Calculated properties

Crystal	Space group	Case	Functional	Remark	Result	experiment
Cd6S2SeTe3	C2/m	-	GGA-PBEsol	-	formation energy from the elements -0.4 eV/atom	-
HfWCSi	R3m	at 5 GPa	PET-OMAD-S (machine-learned potential)	doubtful: it relaxed to a cell whose proportions differ from the given one's by over 8%	V/N 14 A^3/atom	-
RuTiTaO6 (ruthenium titanium tantalum oxide)	P4_2nm	-	GGA-PBEsol	-	density of states within about 0.4 eV of the Fermi energy 0.335 states/eV per atom; spin polarization near the Fermi level -46.74 %; maximum atom-resolved spin moment 0.736 μ_B	-
BeCaO2 (beryllium calcium oxide)	I-42d	-	HSE	-	theoretical band gap 6.7 eV	-
Mn3NP	Cmcm	non-spin-polarized	HSE	-	theoretical band gap 0.0 eV	-
Rh2Ga2Sn intermetallic	P-3m1	-	LDA (VWN)	-	theoretical band gap 0.0 eV	-
Hf5TaNbC3 (hafnium tantalum niobium carbide)	P3m1	-	GGA-PBEsol	-	formation energy from the elements -0.5 eV/atom	-
Ag2CuAl4 intermetallic	R3m	-	EAM (force field)	doubtful: it relaxed to a cell whose proportions differ from the given one's by over 8%	lowest zone-centre optic mode frequency (negative when imaginary) 38.89 cm⁻¹	-
Pb2CdSnSe2S2	Pm	-0.8% isotropic strain within the (100) plane	GGA-PBEsol	-	V/N 25 A^3/atom	-
Ag4Al3GaTe8 (silver aluminum gallium telluride)	Cm	[001] axis strained uniaxially by -1.5%	AM05	-	density of states within about 0.4 eV of the Fermi energy 0.096 states/eV per atom	-
Gd3Cd7 intermetallic	Cmmm	-	GGA-PBEsol	-	formation energy from the elements -0.3 eV/atom	-
Co9AgCu2 intermetallic	P-1	-0.5% isotropic strain within the (001) plane	HSE	-	total magnetic moment per atom 1.5 μ_B/atom	-
InHSe	P-1	-	BEEF-vdW	-	theoretical smallest valence-to-conduction band gap at the same k-point 1.232 eV	-
hexagonal CrSi2	-	-1.5% isotropic strain within the (0001) plane	MVS	-	theoretical smallest valence-to-conduction band gap at the same k-point 0.604 eV	unstrained CrSi2 (P6222): smallest direct gap 0.67 eV (optical absorption)
CuBi intermetallic	Pmma	+1% isotropic strain within the (001) plane	rev-vdW-DF2	-	energy relative to the unstrained structure 1.766 meV/atom; average in-plane normal stress (+ tensile, − compressive) 1.383 GPa	-
Fe4PtPdNi2 intermetallic	Cmmm	under an applied pressure of 10 GPa	r²SCAN	-	V/N 12 A^3/atom	-